crystal & space group & case & theory & remark & result \\
\hline
bismuth telluride (Bi$_2$Te$_3$) & - & free-standing 2D crystal & HSEsol & - & theoretical minimum direct band gap 1.735 eV \\
half-Heusler ZrNiGe & F-43m & - & PET-OMat-S (machine-learned potential) & - & E$_{form}$ -0.8 eV/atom \\
Ti2SiGe & Pmmm & - & DFT (LDA) & - & density of states within about 0.4 eV of the Fermi energy 0.621 states/eV per atom \\
PdPtCd4Zn2 & Pmm2 & 1 + 1 superlattice & DFT-r2SCAN & - & E$_{form}$ -0.2 eV/atom \\
orthorhombic LaYRh$_2$As$_2$ & Imm2, orthorhombic & 1 + 1 superlattice & DFT-PBEsol & - & density of states within about 0.4 eV of the Fermi energy 0.548 states/eV per atom \\
TaAsP & P2/m & 1 + 1 superlattice & DFT (LDA) & doubtful: it includes the strain energy of another functional's geometry & E$_{form}$ -0.6 eV/atom \\
orthorhombic CsKNa$_2$Au$_4$ & Pmmm, orthorhombic & 1 + 1 superlattice & DFT-PBEsol & - & E$_{form}$ -0.2 eV/atom \\
trigonal HfNbCN & P3m1, trigonal & - & PET-OMAD-S (machine-learned potential) & - & E$_{form}$ -1.2 eV/atom \\
monoclinic In$_2$AlGaAsSb$_3$ & Pm, monoclinic & 2 + 2 superlattice & DFT-PBE & - & density 5.061 g/cm^3; mean nearest-neighbour distance 2.666 angstrom; a 6.318 angstrom; b 4.451 angstrom; c 17.89 angstrom; lattice parameter β (conventional cell) 90.00 degrees \\
tetragonal Ba$_2$TeSe & P4/mmm, tetragonal & 1 + 1 superlattice & CHGNet 0.3.0 (machine-learned potential) & - & atomic volume 41 Å^3/atom \\
rhombohedral Nb$_2$S$_2$TeSe & R3m, rhombohedral & 2 + 2 superlattice & rev-vdW-DF2 & - & theoretical E$_g$ 0.0 eV \\
cubic SnSiO$_4$ & F$\bar{4}$3m, cubic & - & DFT (LDA) & - & isotropic shear modulus μ (Hill approximation) 17.69 GPa; aggregate Young's modulus Y (VRH) 50.32 GPa; elastic stiffness constant C$_{11}$ 119.1 GPa; elastic stiffness constant C$_{12}$ 102.2 GPa; elastic stiffness constant C$_{44}$ 28.87 GPa; highest Γ-point phonon frequency of the simulation cell 1085 1/cm \\
tetragonal HgAs$_2$ & I4$_1$22, tetragonal & - & BLYP & - & density of states within about 0.4 eV of the Fermi energy 0.198 states/eV per atom \\
In2Al4As4BiP & P3m1 & 1 + 1 superlattice & DFT-PBEsol & - & atomic volume 25 Å^3/atom \\
monoclinic Cd$_4$Zn$_2$Se$_3$S$_3$ & Pc, monoclinic & 2 + 2 superlattice & Stillinger-Weber (force field) & - & atomic volume 24 Å^3/atom \\
indium monotelluride (InTe) & - & free-standing 2D crystal, two layers, parallel, Te over a hollow & optB86b-vdW & doubtful: it includes the strain energy of another functional's geometry & interlayer binding energy of the bilayer 0.284 J/m² \\
Li2Ag4SnGe & P4/mmm & 1 + 1 superlattice & WC & - & theoretical E$_g$ 0.0 eV \\
magnesium chloride (MgCl$_2$) & - & free-standing 2D crystal, two layers, parallel, Cl over a deeper Cl & PBE+D3(BJ) & - & a 3.625 angstrom; mean nearest-neighbour distance 2.506 angstrom; vertical height h between the lowest and highest atoms 8.634 angstrom; interlayer separation d (center to center) 5.873 angstrom \\
niobium diselenide (NbSe$_2$) & - & free-standing 2D crystal, two layers, parallel, Se over Se & SCAN & - & theoretical E$_g$ 0.0 eV \\
tetragonal HfSnGeSiO$_8$ & I$\bar{4}$, tetragonal & 1 + 1 superlattice & PBE0@PBE & - & theoretical E$_g$ 5.3 eV \\
Ga$_2$TeSe & - & free-standing 2D crystal & r2SCAN+D3(BJ) & - & a 3.916 angstrom; mean nearest-neighbour distance 2.497 angstrom; vertical height h between the lowest and highest atoms 4.844 angstrom \\
BiSbSeTe$_2$ & - & free-standing 2D crystal, two layers, turned 180°, Te over Sb & r2SCAN+rVV10 & doubtful & ionization potential (IP) 5.1 eV \\
hafnium niobium oxide (HfNbO4) & P2_1 & - & DFT-PBE & - & E$_{form}$ -3.0 eV/atom \\
PbTl2GeTe2 & - & sheet, two layers, turned 180°, Te over Te & PBE+D3(BJ) & - & density of states within about 0.2 eV of the Fermi energy 0.096 states/eV per atom; interlayer binding energy of the bilayer 0.209 J/m² \\